Within HSE06 on r²SCAN geometries, a Ga atom (neighbours O at 1.82, 1.92 and 1.92 Å; nearest metal Zn at 3.06 Å; 1.77 Å from the defect) with the most spin in its sphere at an O vacancy (charge +1; the missing O was bonded to 2 Ga and 1 Zn; nearest metals Ga at 1.8 Å, Zn at 2.2 Å, Ga at 2.9 Å, Zn at 2.9 Å and Ga at 3.2 Å) in Ga-Zn-O in the amorphous phase (Ga:Zn at. ratio 1:1) (remark: not checked against measurements; a learned potential made the glass; this method's Ga and In couplings were 30 to 70% too small in two measured radicals; the isotropic part lacks core polarization; this form is never the stable one in HSE06) is found to have an A$_{iso}$(⁶⁹Ga) of 2754 MHz, a smallest-magnitude principal value of the ⁶⁹Ga hyperfine tensor of 2675 MHz, an intermediate-magnitude principal component of the gallium-69 hyperfine interaction of 2675 MHz and a ⁶⁹Ga hyperfine principal value (largest in magnitude) of 2912 MHz.
Within LAK on r²SCAN geometries, a Ga atom (neighbours O at 1.85, 1.88, 1.92, 1.98 and 2.04 Å; nearest metal Zn at 2.78 Å; 4.06 Å from the defect) at an O vacancy (charge +1; the missing O was bonded to 2 Ga and 1 Zn; nearest metals Ga at 1.7 Å, Ga at 1.8 Å, Zn at 2.6 Å, Zn at 3.2 Å and Ga at 3.3 Å) in amorphous In-Ga-Zn-O (In:Ga:Zn = 1:3:6) (remark: not checked against measurements; a learned potential made the glass; the isotropic part lacks core polarization; this form is never the stable one in HSE06) is found to have an A$_{iso}$(⁶⁹Ga) of -21.2 MHz, a smallest-magnitude principal value of the ⁶⁹Ga hyperfine tensor of -20.8 MHz, an intermediate-magnitude principal component of the gallium-69 hyperfine interaction of -21.3 MHz and a ⁶⁹Ga hyperfine principal value (largest in magnitude) of -21.7 MHz.
A Ga atom (neighbours O at 1.88, 1.93, 1.93 and 2.07 Å; nearest metal Zn at 2.81 Å; 1.76 Å from the defect) at an O vacancy (charge +1; the missing O was bonded to 2 Ga and 1 Zn; nearest metals Ga at 1.5 Å, Ga at 1.8 Å, Zn at 2.0 Å, In at 3.2 Å and Zn at 3.2 Å) in amorphous In-Ga-Zn oxide (In:Ga:Zn = 1:1:2) was studied in HSE06 on r²SCAN geometries (remark: not checked against measurements; a learned potential made the glass; the structure isn't a minimum in HSE06; this method's Ga and In couplings were 30 to 70% too small in two measured radicals; the isotropic part lacks core polarization; this form is never the stable one in HSE06), where its A$_{iso}$(⁶⁹Ga) equals 403 MHz, its smallest-magnitude principal value of the ⁶⁹Ga hyperfine tensor equals 365 MHz, its intermediate-magnitude principal component of the gallium-69 hyperfine interaction equals 366 MHz and its ⁶⁹Ga hyperfine principal value (largest in magnitude) equals 478 MHz.
Within HSE06 on r²SCAN geometries, a Ga atom (neighbours O at 1.80, 1.87 and 1.90 Å; H at 1.64 Å; nearest metal Ga at 2.98 Å; 1.64 Å from the defect) at an O vacancy holding one H (charge 0; as H on metal; the missing O was bonded to 3 Ga; nearest metals Ga at 1.8 Å, Ga at 1.8 Å, Ga at 2.0 Å, Ga at 3.5 Å and Zn at 3.5 Å) in amorphous In-Ga-Zn oxide (In:Ga:Zn = 1:3:2) (remark: not checked against measurements; a learned potential made the glass; it may ionize in a larger cell; this method's Ga and In couplings were 30 to 70% too small in two measured radicals; the isotropic part lacks core polarization; this form is never the stable one in HSE06) is found to have an A$_{iso}$(⁶⁹Ga) of 850 MHz, a smallest-magnitude principal value of the ⁶⁹Ga hyperfine tensor of 812 MHz, an intermediate-magnitude principal component of the gallium-69 hyperfine interaction of 814 MHz and a ⁶⁹Ga hyperfine principal value (largest in magnitude) of 922 MHz.
A Ga atom (neighbours O at 1.83, 1.84 and 1.88 Å; nearest metal Zn at 2.89 Å; 1.74 Å from the defect) at an O vacancy (charge +1; the missing O was bonded to 1 In, 1 Ga and 1 Zn; nearest metals Ga at 1.7 Å, In at 1.9 Å, Zn at 2.0 Å, Ga at 3.2 Å and Zn at 3.5 Å) in amorphous In-Ga-Zn-O (In:Ga:Zn = 2:1:1) was studied in HSE06 on r²SCAN geometries (remark: not checked against measurements; a learned potential made the glass; this method's Ga and In couplings were 30 to 70% too small in two measured radicals; the isotropic part lacks core polarization; this form is never the stable one in HSE06), where its A$_{iso}$(⁶⁹Ga) equals 726 MHz, its smallest-magnitude principal value of the ⁶⁹Ga hyperfine tensor equals 684 MHz, its intermediate-magnitude principal component of the gallium-69 hyperfine interaction equals 685 MHz and its ⁶⁹Ga hyperfine principal value (largest in magnitude) equals 808 MHz.
A Ga atom (neighbours O at 1.78, 1.88, 1.91 and 1.94 Å; nearest metal Ga at 2.79 Å; 1.91 Å from the defect) at an O vacancy (charge +1; the missing O was bonded to 3 Ga; nearest metals Ga at 1.8 Å, Ga at 1.8 Å, Ga at 1.9 Å, Ga at 3.4 Å and Ga at 3.5 Å) in Ga$_{2}$O$_{3}$ in the amorphous phase was studied in HSE06 on r²SCAN geometries (remark: not checked against measurements; a learned potential made the glass; this method's Ga and In couplings were 30 to 70% too small in two measured radicals; the isotropic part lacks core polarization; this form is never the stable one in HSE06), where its A$_{iso}$(⁶⁹Ga) equals 20.8 MHz, its smallest-magnitude principal value of the ⁶⁹Ga hyperfine tensor equals 10.5 MHz, its intermediate-magnitude principal component of the gallium-69 hyperfine interaction equals 12.7 MHz and its ⁶⁹Ga hyperfine principal value (largest in magnitude) equals 39.3 MHz.
Within r²SCAN, a Ga atom (neighbours O at 1.80, 1.81 and 1.82 Å; nearest metal Zn at 2.96 Å; 1.92 Å from the defect) at an O vacancy (charge +1; the missing O was bonded to 2 In, 1 Ga and 1 Zn; nearest metals Zn at 1.7 Å, Ga at 1.9 Å, In at 2.3 Å, In at 2.7 Å and Zn at 3.8 Å) in underdense amorphous InGaZnO$_{4}$ of density 5.53 g/cm³ (remark: not checked against measurements; a learned potential made the glass; this method's Ga and In couplings were 30 to 70% too small in two measured radicals; the isotropic part lacks core polarization; this form is never the stable one in HSE06) is found to have an A$_{iso}$(⁶⁹Ga) of 159 MHz, a smallest-magnitude principal value of the ⁶⁹Ga hyperfine tensor of 131 MHz, an intermediate-magnitude principal component of the gallium-69 hyperfine interaction of 132 MHz and a ⁶⁹Ga hyperfine principal value (largest in magnitude) of 214 MHz.
Within HSE06 on r²SCAN geometries, a Ga atom (neighbours O at 1.86, 1.87 and 1.87 Å; nearest metal In at 3.04 Å; 1.59 Å from the defect) with the most spin in its sphere at an O vacancy (charge +1; the missing O was bonded to 2 Ga and 1 Zn; nearest metals Ga at 1.6 Å, Zn at 2.2 Å, Ga at 2.7 Å, Zn at 2.9 Å and Ga at 3.4 Å) in amorphous In-Ga-Zn-O (In:Ga:Zn = 2:1:2) (remark: not checked against measurements; a learned potential made the glass; this method's Ga and In couplings were 30 to 70% too small in two measured radicals; the isotropic part lacks core polarization; this form is never the stable one in HSE06) is found to have an A$_{iso}$(⁶⁹Ga) of 2395 MHz, a smallest-magnitude principal value of the ⁶⁹Ga hyperfine tensor of 2318 MHz, an intermediate-magnitude principal component of the gallium-69 hyperfine interaction of 2319 MHz and a ⁶⁹Ga hyperfine principal value (largest in magnitude) of 2548 MHz.